First-principles data

According to rev-vdW-DF2, Pb3TeO6 (space group P21/m) has an average Te-site bond length (4 nearest neighbors) of 1.858 Å.

At the PBE level, Zn3MgTe4 (space group Cm) shows an average Te-site bond length (4 nearest neighbors) of 2.715 Å.

According to PBE, Zn2CdMgTe4 (space group Pm) has an average Te-site bond length (4 nearest neighbors) of 2.756 Å.

According to PBEsol, Cu2GeTe3 (space group Cc) has an average Te-site bond length (4 nearest neighbors) of 2.575 Å.

According to PBEsol, Zn4Te3O (space group Cm) has an average Te-site bond length (4 nearest neighbors) of 2.704 Å.

At the PBEsol level, ZnMgTe2 (space group Cm) shows an average Te-site bond length (4 nearest neighbors) of 2.708 Å.

According to PBE, ZnMnCd2Te4 (space group Cm) has an average Te-site bond length (4 nearest neighbors) of 2.791 Å.